Simulation summary

At the harmonic transition-state theory on r²SCAN+rVV10//rev-vdW-DF2 level, acac(ads) + NH3(ads) → Hacac(ads) + NH2(ads) on Cu(111) (Hacac: acetylacetone (enol), acac: acetylacetonate) (remark: the same calculation in rev-vdW-DF2 missed its lab check on barriers) shows a log10 of the reverse reaction rate per site in s⁻¹ at unit coverages and 300 °C of 10.3. According to r²SCAN-D4//ωB97X-D3(BJ), gaseous RuO2Br2 (name: dibromodioxoruthenium) (remark: not checked against measurements) has a vertical ionization energy of 9.53 eV, an adiabatic ionization energy of 9.39 eV, a vertical electron affinity of 2.70 eV, an EA_ad of 3.26 eV and a vertical detachment energy (VDE) of the anion of 3.31 eV. According to RPBE ΔSCF on r²SCAN+rVV10 geometries, an N atom (bonded to N and O, and to Ta of the surface) of intact adsorbed N2O on distorted cubic TaN(100) without adsorbates (θ = 0.65 nm⁻²) (remark: its lab check passed, but had no case like this; the thin slab distorts; the surface is metastable, as it has a lower form; the slab is probably too thin, so it may be 0.4 eV off; at best metastable, as a reacted form is lower) has an EB(N 1s) (EF = 0, calibrated to one experimental line) of 399.46 eV and a XPS chemical shift of N 1s from the substrate component of 1.01 eV. According to r²SCAN-D4/SMD//B3LYP-D4, the aqueous cleavage of the Si-Cl bond of Si(OSiH3)3-Cl (a cluster model of SiO2 with leftover Cl) by F⁻ (3 additional explicit water molecules, 1 M etchant, associative mechanism) (remark: this method missed its lab check; the change with temperature is unreliable; rough, as its top isn't a saddle) has a common logarithm of the transition-state theory (TST) rate per bond per second in 1 molar etchant at 80 °C of 5.2. At the HSE06 on r²SCAN+rVV10 geometries level, wurtzite AlN with Sc on 41.7% of the cation sites (stress-free, one quasi-random Al28Sc20N48 cell, uniform polarization reversal through the layered hexagonal structure) shows a calculated Eg (at the transition state) of 2.7 eV. At the r²SCAN ΔSCF on r²SCAN+rVV10 geometries level, a C atom (in CH3; bonded to 3 H, and to Si of the surface) of reacted AlMe2(OiPr) (split into C4H10AlO (on Si) and CH3 (on Si)) on pristine p(2×2)-reconstructed Si(100) with buckled dimers (θ = 0.85 nm⁻²) (remark: its lab check passed, but had no case like this; other products may be lower) shows a C 1s binding energy (referenced to the vacuum level of the adsorbate-free surface, calibrated to one measured line) of 289.04 eV. According to PBE0-D3(BJ), the gas-phase reaction V(NEt2)4 → VH(NEt2)3 + EtN=CHMe (remark: not checked against measurements) has a 298 K reaction enthalpy of 186.1 kJ mol⁻¹ and a ΔrS(298 K, 1 bar) of 206 J/(mol K). At the LAK on r²SCAN geometries level, an O atom (bonded to 2 In and 1 Ga; 3.38 Å from the defect) at interstitial H (charge -1; as a hydroxyl; nearest metals In at 2.6 Å, In at 2.6 Å, In at 2.7 Å, Ga at 2.8 Å and Ga at 2.9 Å) in a-InGaO (In:Ga = 3:1) (remark: such values missed their lab check; a learned potential made the glass; it may ionize in a larger cell; metals trap two of the electrons, and in HSE06 such forms are almost never as stable as charge +1) shows a ¹⁷O NMR quadrupolar coupling parameter C_Q of 5.67 MHz. According to PBEsol ΔSCF on r²SCAN+rVV10 geometries, a surface W atom (bonded to 10 W, and to Hf of the adsorbate; level with the adsorbate-free surface's top heavy atom) beside the adsorbed product of the step HfCl4 → HfCl3* + Cl* on bare W(110) (coverage 0.88 per nm²) (remark: its lab check passed, but had no case like this; the product may have lower forms) has an EB(W 4f7/2) (EF = 0, calibrated to one experimental line) of 30.91 eV and a XPS chemical shift of W 4f7/2 from the substrate component of -0.48 eV. According to ωB97X-D3(BJ), gaseous Nb(NH2)3⁺ (doublet, cation of: triamidoniobium) has a centre-to-ligand Nb–N distance of 1.914 Å and a N–Nb–N angle of 120 degrees. At the B2GP-PLYP-D3(BJ)//ωB97X-D3(BJ) level, gaseous Nb(SH)3 (name: tris(sulfanyl)niobium) (remark: the singlet is spin-contaminated, so the true gap is probably about twice this; the neutral has a lower form) shows a singlet–triplet electronic energy gap (ES − ET) of 0.28 eV. According to r²SCAN+rVV10 with HSE06 band edges, substitutional Ir on the B site (Ir_B) in h-BN (space group No. 194) (remark: spin-orbit coupling matters here, and is left out; less sure for a partly filled d or f shell; the host's gap may be too narrow) has a transition level ε(+1/0) measured from the VBM of 1.59 eV, a transition level ε(+1/0) measured down from the CBM of 3.93 eV, a transition level ε(0/−1) measured from the VBM of 3.80 eV and a transition level ε(0/−1) measured down from the CBM of 1.72 eV. According to PBEsol (partly with r²SCAN force constants) + T-matrix and Boltzmann transport, substitutional Ge on the Ga site (Ge_Ga) in GaSb-I (q = +1, n_def = 1 × 10²⁰ cm⁻³, no scattering by free carriers) (remark: the same calculation in r2SCAN missed its lab check on dopants that give free carriers; the change in the bonds probably reaches beyond the atoms calculated; the host's gap nearly or wholly closes in this functional) has a mean inverse phonon lifetime at 0.5 THz from the defect mass difference alone of 4.1e-05 ns⁻¹, a mean inverse phonon lifetime at 1 THz from the defect mass difference alone of 0.0012 ns⁻¹, a mean inverse phonon lifetime at 1.5 THz from the defect mass difference alone of 0.027 ns⁻¹, a mean inverse phonon lifetime at 2 THz from the defect mass difference alone of 0.031 ns⁻¹ and a mean inverse phonon lifetime at 3 THz from the defect mass difference alone of 0.0049 ns⁻¹. At the rev-vdW-DF2//r²SCAN+rVV10 level, the reaction SiMe2Cl2 → SiC2H6* + Cl* + Cl* (SiMe2Cl2 = dichlorodimethylsilane) on Ru (0001), bare (in-plane cell area 1.01 nm²) (remark: not checked against measurements) shows a ΔEr for forming the adsorbed products from the non-interacting reactants, with the surface annealed of -2.92 eV. According to r²SCAN, an O atom (of a hydroxyl; neighbours Zn at 1.93 Å (which has 4 O), In at 2.25 Å (5 O), In at 2.33 Å (4 O); H at 0.973 Å; 0.97 Å from the defect) at interstitial H (charge -1; as a hydroxyl; nearest metals Zn at 2.4 Å, Ga at 2.6 Å, In at 2.6 Å, In at 2.9 Å and Zn at 3.2 Å) in amorphous InGaZnO4 (a-InGaZnO4) (remark: not checked against measurements; a learned potential made the glass; it may ionize in a larger cell; metals trap two of the electrons, and in HSE06 such forms are almost never as stable as charge +1; includes a lasting rearrangement of the glass; without the cell's charged background, about 0.2 eV higher per unit of positive charge; with the core hole its sign may differ) has a ΔEB(O 1s, initial state) with respect to the pristine-film O average of 0.70 eV and a defect-induced initial-state shift in the O 1s binding energy of the same atom of 1.49 eV. At the RPBE ΔSCF on r²SCAN+rVV10 geometries level, an N atom (in N2; bonded to N, and to 3 Mo of the surface; one of 2 alike) of reacted N2O (split into N2 (on Mo) and O (on Mo)) on bare (110)-oriented molybdenum surface (θ = 0.89 nm⁻²) (remark: not checked against measurements; other products may be lower) shows a shift in the nitrogen 1s binding energy with respect to nitrogen bonded to nitrogen in gaseous N2O, once the adsorbate-free surface's work function is added of -5.48 eV. At the B3LYP-D4/C-PCM level, aqueous Si–O hydrolysis (cluster: Si(OSiH3)2(OH)-OSiH3, model for: SiO2, reagent: H2O, assisting species: NH3) (3 additional explicit water molecules, 1 M etchant, associative mechanism) (remark: this method missed its lab check) shows a ΔG at 25 °C from the lower to the upper of the two points defining the ωB97M-V barrier of 61.4 kJ mol⁻¹. At the B2GP-PLYP-D3(BJ)//ωB97X-D3(BJ) level, gaseous SbCl2I (name: dichloroiodoantimony) (remark: not checked against measurements; probably a little low, as the bonds to iodine come out too short) shows a vertical electron affinity of 0.59 eV and a vertical detachment energy (VDE) of the anion of 3.54 eV. At the CCSD(T)//ωB97X-D3(BJ) level, the gas-phase ion-pair dissociation e⁻ + AsFCl2 → AsCl2⁺ + F⁻ + e⁻ (remark: not checked against measurements) shows a reaction threshold energy from thermochemistry at 0 K of 9.82 eV. At the HSE06 level, a Si atom (bonded to 2 O at 1.63 to 1.64 Å and 1 C at 1.91 Å; 1.8 Å from the defect's centre; 1.2 Å into the amorphous SiO2 from the interface at the C face (000-1) of 4H-SiC) at an O vacancy (charge -1; spin moment 1 μB; 1.7 Å into the amorphous SiO2 from the interface at the C face (000-1) of 4H-SiC) in a stack of SiO2/4H-SiC stack with (0001) and (000-1) interfaces (remark: one small model of the interface) shows a q_Si (IAO, ground state) of 1.19 e. At the HSE06 level, Cu on Ga's site in β-Ga2O3 (space group C2/m) (on the Ga site with 6 O neighbours at a mean 2.00 Å, net spin 2 μB at charge 0 and 1 μB at charge -1) (remark: such energies were too low in their lab check) shows a vertical emission energy for radiative electron capture at charge state 0 of 1.14 eV and a vertical excitation energy from the defect level to the CBM, initial charge state -1 of 3.09 eV. At the optB88-vdW//rev-vdW-DF2 level, AlH2(CH3)* dissociation to AlH(CH3)* + H* on the Al3Sc(111) surface exposing both Al and Sc (remark: the same calculation in rev-vdW-DF2 missed its lab check) shows an intrinsic activation energy of the surface step, from the adsorbed reactant of 0.01 eV and an apparent activation energy relative to the gas-phase reactant of -1.91 eV. According to transition-state theory on HSE06-D3(BJ)//r²SCAN+rVV10, HfCl4 adsorbed on a full inhibitor layer of trimethoxy(propyl)silane (bound by Si(nPr)(OMe)3 + H* → SiC5H13O2* + CH4O; 2.8 per nm²), less one molecule per cell, on amorphous SiO2 surface bearing 4.1 OH groups per nm² (10 Pa gas pressure, 1.45 nm² cell) (remark: not checked against measurements; one patch of a glass that a learned potential made; the slab has a lower form; with estimated vibrations) has a common logarithm of the fraction of sites occupied by the intact molecule at equilibrium at 250 °C, disregarding reactions of -0.5. At the HSE06 level, an N-vacancy defect near the interface of pseudomorphically strained Al0.25Ga0.75N on GaN(0001) (4.1 Å into the Al0.25Ga0.75N from interface 2, the N face, (000-1), of GaN against Al0.25Ga0.75N, at a site bonded to 1 Al + 3 Ga) (remark: one site in one model; this method missed its lab check) shows a Fermi-contact term A_iso for Ga-69, atom of highest spin density, q = 0 of 1339.0 MHz.